DFT results

We ran vdW-DF-cx on Hf3N4 (I-43d) (remark: doubtful: it includes the strain energy of another functional's geometry) and found that its E_f is -1.82 eV atom⁻¹.

We ran GGA-PBE on kalsilite (AlKSiO₄) (P6₃, hexagonal) and found that its electron band mass is 0.50 mₑ.

We ran r²SCAN on Zn₂MgTe₃ (Imm2, orthorhombic) and found that its mean atomic volume is 30.3 Å3/atom.

We ran GGA-PBEsol on Ca3Pb (Pm-3m) (+1.6% uniaxial strain along [001], other dimensions held) (remark: doubtful) and found that its DOS within ~0.2 eV of EF is 0.293 states/eV per atom.

We ran MACE-MPA-0+D3(BJ) (machine-learned potential) on ordered InTe₀.₅Se₀.₅ (R3m, rhombohedral) and found that its shear modulus (VRH average) is 11.76 GPa, its VRH Young's modulus is 30.44 GPa, its elastic stiffness c11 is 51.26 GPa, its elastic stiffness c12 is 18.42 GPa, its elastic stiffness c13 is 12.08 GPa and its elastic stiffness c33 is 38.25 GPa.

When HfTi2VO8 (Cmmm) (+1.6% biaxial strain in the (010) plane) is calculated with GGA-PBEsol (remark: doubtful: the average over energy may be far from the value at the Fermi level itself, and can even change the other way), the DOS within ~0.4 eV of EF is 0.273 states/eV per atom and the spin polarization ratio near the Fermi energy is 93.26 %.

We ran SevenNet-0 (machine-learned potential) on GdBaSi₄ (Immm, orthorhombic) (remark: doubtful: it relaxed to a cell whose proportions differ from the given one's by over 8%) and found that its mean atomic volume is 22.6 Å3/atom.

We ran GGA-PBE on In₅GaN₆ (P3m1, trigonal) (remark: doubtful: it includes the strain energy of another functional's geometry) and found that its E_f is 0.04 eV atom⁻¹.

When AlN (P63/mmc) (+1.5% uniaxial strain along [11-20]) is calculated with GGA-PBEsol, the unit-cell edge length a is 2.841 angstrom, the lattice parameter c is 4.861 angstrom, the mass density is 3.969 g/cm^3, the average nearest-neighbour interatomic distance is 2.031 angstrom, the minimum first-shell distance around N is 2.031 angstrom and the first-shell N bond distance (max.) is 2.056 angstrom. In the lab, unstrained AlN (phase not stated) shows a density of 3.26 g/cm³ (298 K, hexagonal).

When Rh2O3(III)-type In₂O₃ ([100]–[001] shear strain: +2.25%) is calculated with r2SCAN+D3(BJ)-ATM, the E_strain is 1.585 meV per atom and the shear stress σs is 1.813 GPa.

When HgAuNi₆ (P6̄m2, hexagonal) (+0.75% isotropic strain within the (112̄0) plane) is calculated with GGA-PBEsol, the DOS within ~0.2 eV of EF is 1.418 states/eV per atom, the spin polarization ratio near the Fermi energy is -65.76 %, the largest on-site spin moment is 0.416 μB, the E_strain is 1.062 meV per atom and the average in-plane stress (tensile positive) is 1.995 GPa.

We ran LDA on PbGa₂ (Fd3̄m, cubic) and found that its mean atomic volume is 21.3 Å3/atom.